First-principles data

## Rh thermal ALD on Rh(111) (precursor: Rh(C5H4Et)(CO)2, reactant: HCHO), doses: 10 Pa for 2 s then 100 Pa for 10 s, with 5 s purges
a mean-field microkinetic model on rev-vdW-DF2 (worse than guessing on published processes) results
remark: this model missed its lab check; the model has no sink for the precursor's carbon, so any that stays limits growth; no growth of Rh, with solid C favoured; that may be false, as this functional puts deposition too far uphill
net growth per cycle (GPC) of Rh at 200 °C: 0.087 atoms/nm²
net growth per cycle (GPC) of Rh at 300 °C: 0.064 atoms/nm²

## freestanding HfO<sub>2</sub> membrane with (001) faces and 6 cation layers, derived from the polar oIII polymorph (Pca2_1), polar axis c, with 1 × (O²⁻ added on the positive face and O²⁻ taken off on the negative face) per 26 Å² cell, faces named by its polarization as cut
HSE06 on r²SCAN+rVV10 geometries results
remark: not checked against measurements; the film left that phase as it relaxed, and what it became depends on the search
surface excess energy per unit area relative to the parent crystal, averaged over both sides: 1.376 J/m²
energy with respect to the bulk monoclinic (P21/c) phase: 447.5 meV per cation
difference in vacuum energy level, positively poled face minus negatively poled face: 0.00 eV

## amorphous InGaZnO<sub>4</sub> cooled from the melt at 3 K/ps, O atom (bonded to 1 In, 1 Ga and 1 Zn; 3.00 Å from the defect) at an O vacancy holding one H (charge -1; as H on metal; the missing O was bonded to 2 Ga and 2 Zn; nearest metals Zn at 1.3 Å, Zn at 1.6 Å, Ga at 2.3 Å, In at 2.8 Å and Ga at 3.2 Å)
HSE06 on r²SCAN geometries results
remark: such values missed their lab check; a learned potential made the glass; it may ionize in a larger cell; metals trap two of the electrons, and in HSE06 such forms are almost never as stable as charge +1
electric quadrupole coupling constant C_Q of the O-17 nucleus: 5.50 MHz

## hexagonal La<sub>2</sub>O<sub>3</sub>, interstitial H atom paired with interstitial O, lowest-energy configuration for each charge state
DFT-r2SCAN results
remark: the same atoms are lower as another defect; the pair may not be bound; not checked against measurements
V<sub>rel</sub> (q = +2, E<sub>F</sub> = VBM): 22.8 Å^3
relaxation volume ΔV<sub>rel</sub> of the +2 charge state, Fermi energy at the conduction band edge: 23.4 Å^3